DFT results

At the rev-vdW-DF2//r2SCAN+rVV10 level, the reaction MgCl2* + NMe3(g) → MgCl2(NMe3)* at a top Mg atom (originally bonded to 5 O) on unpassivated MgO(100) surface (1.41 nm² cell) (remark: not checked against measurements; a state may be metastable) shows a ligand uptake energy (negative = exothermic) of -0.68 eV.
At the r2SCAN+rVV10//rev-vdW-DF2 level, the reaction Al(iPr-amd)(C2H5)* → Al(C2H5)* + iPr-amd* on Al-terminated NiAl(100) (iPr-amd: N,N'-diisopropylacetamidinate) (remark: the same calculation in rev-vdW-DF2 missed its lab check; DFT didn't follow the whole path) shows a reaction barrier measured from the adsorbed reactant of 1.07 eV.
According to RPBE//r2SCAN+rVV10, the reaction Ta(NMe2)5 → Ta(NMe2)4* + NMe2* (dissociative adsorption) on bare monoclinic HfO2(-111) (1.31 nm² cell) (remark: not checked against measurements) has a pre-reaction adsorption energy, negative when bound of 1.25 eV, an E_rxn (product vs. separated reactants) of 0.98 eV and a reaction energy at the most stable site found, from separated reactants to product of 0.63 eV.
At the HISS level, Al on C's site next to a vacancy of C in C (Fd-3m) (net spin 0 μB at charge +1 and 1 μB at charge 0) (remark: such values missed their lab check) shows an emission bandwidth at 0 K for electron capture by a center of charge +1 of 0.30 eV and an emission bandwidth at 0 K for hole capture by a center of charge 0 of 0.31 eV.
According to PBEsol + Landauer transport, Co at the Σ9 (221)[1-10] symmetric tilt grain boundary in fcc Rh (substituting for Rh, 2.31 solute atoms per nm²) (remark: the same calculation in r2SCAN missed its lab check on pure metals' clean boundaries; the functionals differ widely on the added resistance; what a magnetic solute adds depends strongly on the functional; may not be converged) has a spin-up areal resistance of 0.818 fΩ m² and a spin-down resistance-area product of 0.858 fΩ m².
At the r2SCAN meta-GGA level, a Si dangling bond (backed by three O) near the interface of SiO2 on Si(001) (3.1 Å into the amorphous SiO2 from interface 1, total charge 0, reaction: Si• + NH3 → Si-NH2 + H) (remark: one path at one site in one model; the bonds that change differ from those named; the products have a lower arrangement; not checked against measurements) shows a final-state energy on the reaction path, measured from the unreacted neutral dangling bond and isolated NH3 of -0.36 eV.
At the transition-state theory with Eckart tunneling on ωB97M-V//ωB97X-D3(BJ) (ωB97X-V for some structures) level, the reaction of MoI4 with SiHCl3 to form Mo(SiCl3)I3 and HI in the gas phase (remark: not checked against measurements) shows a decadic logarithm of the reaction rate constant in cm³ per molecule per second at 100 °C in the high-pressure limit of -33.3, a decadic logarithm of the reaction rate constant in cm³ per molecule per second at 200 °C in the high-pressure limit of -29.4, a decadic logarithm of the reaction rate constant in cm³ per molecule per second at 300 °C in the high-pressure limit of -26.7 and a decadic logarithm of the reaction rate constant in cm³ per molecule per second at 400 °C in the high-pressure limit of -24.8.
According to r2SCAN+rVV10, the band of the symmetric Ge-H stretch of GeH2 bonded to two Ge (one mode per cell) at the reacting site after the step Ge2H6(g) → Ge2H5* + H* (at neighbouring atoms of two dimers in one row (bare Si and bare Ge)) on bare Si(001) slab with the (2×1) reconstruction (2.4 nm² cell) (remark: the product may have lower forms) has a harmonic vibrational frequency of 2120 cm^-1, a fundamental frequency in the Morse oscillator model of 2042 cm^-1 and a harmonic wavenumber after deuteration (H → D) of 1506 cm^-1.